Q: What does r2SCAN give for ScRhP (scandium rhodium phosphide) (space group Pnma, no. 62)?
A: The ρ is 6.56 g/cm³, the energy relative to competing phases is -70 meV per atom, the E_coh is 5.68 eV/atom and the N(EF) is 0.64 per eV per atom.

In the lab, VS (phase not stated) shows a density of 4.89 g/cm³ (specific gravity).
Q: What does r2SCAN give for MnP-type vanadium monosulfide (no spin)?
A: The ρ is 5.10 g/cm³, the E_coh is 4.85 eV/atom and the N(EF) is 0.897 per eV per atom.

Q: What does r2SCAN give for Mg₃Zn₂O₅ (magnesium zinc oxide) (space group P3m1, no. 156)?
A: The ρ is 4.58 g/cm³, the energy relative to competing phases is 54 meV per atom, the E_coh is 4.61 eV/atom and the N(EF) is 0.04 per eV per atom.

Q: What does r2SCAN give for Ta₃N₂ (tantalum nitride) (space group Cm, no. 8)?
A: The ρ is 15.43 g/cm³, the energy relative to competing phases is 51 meV per atom, the E_coh is 7.80 eV/atom and the N(EF) is 0.25 per eV per atom.

Q: What does r2SCAN give for Cu₂C (copper carbide) (space group Cmmm, no. 65)?
A: The ρ is 6.96 g/cm³, the energy relative to competing phases is 532 meV per atom, the E_coh is 4.60 eV/atom and the N(EF) is 0.17 per eV per atom.

Q: What does r2SCAN give for Ag₂InGe (silver indium germanide) (space group P2₁/m, no. 11)?
A: The ρ is 8.26 g/cm³, the energy relative to competing phases is 36 meV per atom, the E_coh is 3.01 eV/atom and the N(EF) is 0.22 per eV per atom.

Q: What does r2SCAN+rVV10 give for C1b MnAuSb?
A: The ρ is 9.54 g/cm³, the E_coh is 3.53 eV/atom and the N(EF) is 0.06 per eV per atom.

Q: What does r2SCAN give for hafnium dinitride (space group Pa3̄, no. 205)?
A: The ρ is 10.26 g/cm³ and the E_coh is 6.26 eV/atom.

Q: What does r2SCAN give for HfTi7MnB18 (space group R3m)?
A: The ρ is 5.42 g/cm³, the energy relative to competing phases is 33 meV per atom, the E_coh is 6.69 eV/atom and the N(EF) is 0.13 per eV per atom.

Task: estimate the r2SCAN result for Ba₃Sb₂P₄ (space group P2₁, no. 4).
Answer: ρ 4.49 g/cm³, energy relative to competing phases 53 meV per atom and E_coh 3.67 eV/atom

Task: estimate the r2SCAN result for HfMn₂C₂ (hafnium manganese carbide) (space group P3̄m1, no. 164).
Answer: ρ 9.73 g/cm³, energy relative to competing phases 116 meV per atom, E_coh 5.97 eV/atom and N(EF) 0.36 per eV per atom

As measured, GaSbO4 (tetragonal, P42/mnm) has a density of 6.57 g/cm³.
Q: What does r2SCAN give for gallium antimonate (space group I4₁md, no. 109) (no spin)?
A: The ρ is 6.58 g/cm³ and the E_coh is 4.59 eV/atom.

Q: What does r2SCAN+U+rVV10 give for ZnMn2WO6 (space group R3)?
A: The ρ is 6.81 g/cm³.

Q: What does r2SCAN give for Ru₂WO₆ (ruthenium tungsten oxide) (space group P2/c, no. 13)?
A: The ρ is 8.50 g/cm³, the energy relative to competing phases is 44 meV per atom and the E_coh is 5.76 eV/atom.

Task: estimate the r2SCAN result for Li₂TcI₆ (lithium technetium iodide) (space group P3̄1m, no. 162).
Answer: ρ 4.99 g/cm³, energy relative to competing phases 100 meV per atom and E_coh 2.55 eV/atom

Q: What does r2SCAN give for Cu3V4O12 (space group Im-3)?
A: The ρ is 5.28 g/cm³, the energy relative to competing phases is 52 meV per atom, the E_coh is 5.36 eV/atom and the N(EF) is 0.22 per eV per atom.